Computed values

crystal, system, method, remark, mean energy of the lowest majority-spin W d level in the conduction band (above the valence band edge) [eV], bottom of the lowest majority-spin W d level in the conduction band (above the valence band edge) [eV], top of the lowest majority-spin W d level in the conduction band (above the valence band edge) [eV], occupation of the lowest conduction-band W d level in the majority spin channel [%], share on W of the lowest majority-spin W d level in the conduction band [%]
InGaZnO4 (space group R3m) doped with 3.1×10²¹ cm⁻³ W on 25% of the Ga sites, "host crystal with unmixed Ga and Zn layers at its undoped r2SCAN lattice constants, regularly spaced neutral dopants on sites with mirror symmetry only, without spin-orbit effects", HSE06 on r2SCAN geometries, "not checked against measurements; another form is close in energy, and other methods may prefer it; dopant states pin the Fermi level, so the carrier count is an estimate", 2.95, 2.82, 3.15, 100, 70
In2O3 (Ia-3) at a substitutional W doping level of 1.9×10²¹/cm³ (6.25% of In positions), "neutral impurity under periodic boundary conditions, site surrounded by 6 O, site-symmetry group 2, cell held at the undoped r2SCAN lattice, without spin-orbit coupling", r2SCAN meta-GGA, "not checked against measurements; another form is close in energy, and other methods may prefer it", 2.86, 2.73, 3.10, 100, 66